First-principles data

| formula | symmetry | functional | lowest optical phonon frequency at Γ (imaginary shown as negative) [cm-1] |
|---|---|---|---|
| Al2 Cu4 Zn3 | P-3m1 | PET-OMat-S (machine-learned potential) | 60.11 |
| ordered Rb0.5K2.5P | P3m1 | PBEsol | 51.07 |
| Al2 In3 N2 P3 | Imm2 | PET-OMAD-S (machine-learned potential) | 51.82 |
| Si1 V7 | I4/mmm | PBEsol | 135.2 |
| Cs1 La1 Te2 | R-3m | SevenNet-0 (machine-learned potential) | 34.92 |
| C5 Hf4 V1 | I4/mmm | PET-MAD-S 1.6 (machine-learned potential) | 82.52 |
| Nb2 Ta9 | C2/m | PET-OMAD-S (machine-learned potential) | 55.80 |
| Mo1 N1 Nb1 | P3m1 | MACE-MPA-0 (machine-learned potential) | 111.0 |
| Cs2 Se4 Tl1 V1 | I-42m | PET-OMAD-S+D3(BJ) (machine-learned potential) | 31.78 |
| Fe1 Ni2 Rh1 | I4/mmm | PET-OMat-S (machine-learned potential) | 172.9 |
| Al1 As1 Ga2 Se3 | Cm | PET-OMAD-S (machine-learned potential) | 40.70 |
| Co1 Cu1 Ir1 Rh1 | P3m1 | PBEsol | 81.20 |
| Ni6 W7 | R-3m | PBEsol | 74.50 |
| ordered GaP0.2As0.6Sb0.2 | Imm2 | PBEsol | 49.55 |
| Au1 La1 S2 | Pmma | PET-MAD-S 1.6 (machine-learned potential) | 30.95 |
| Ba1 Ga1 Zn1 | P6_3/mmc | PET-OMat-S (machine-learned potential) | 46.33 |
| B2 Nb4 S1 Sn1 | P-6m2 | PET-MAD-S 1.6 (machine-learned potential) | 91.06 |
| Cu6 La2 P3 | P-62m | PBEsol | 85.21 |
| Ag1 Y5 | P4/mmm | MACE-MPA-0 (machine-learned potential) | 53.57 |
| Ge2 Ni2 Zr1 | I4/mmm | PET-OMat-S (machine-learned potential) | 102.6 |
| Ca1 Ga4 Ni1 | Pmma | PET-OMat-S (machine-learned potential) | 58.52 |
| Co2 Ni3 Pt4 | C2/m | MACE-MPA-0 (machine-learned potential) | 62.11 |
| Cu1 Mg4 Rh3 | I4/mmm | SevenNet-0 (machine-learned potential) | 93.74 |
| Ir1 La1 Ni2 | R3m | PET-OMat-S (machine-learned potential) | 50.81 |
| Ba2Sr3Ca4 | C2/m | MACE-MPA-0 (machine-learned potential) | 48.34 |
| ordered Zr0.5Ti0.5As | P-3m1 | PBEsol | 106.8 |
| Sc5Pd4Au | P4/mmm | PET-OMat-S (machine-learned potential) | 41.31 |
| As1 C2 Hf4 Sb1 | P-6m2 | PBEsol | 67.75 |
| C1 N1 O2 Sc4 | I4/mmm | PBEsol | 259.8 |
| Al1 Ir1 Sc2 | P4/mmm | BEEF-vdW | 132.2 |
| S2 Sc3 | R-3c | PBEsol | 71.19 |
| Nb2 Pt1 Te6 | C2/m | rVV10 | 38.79 |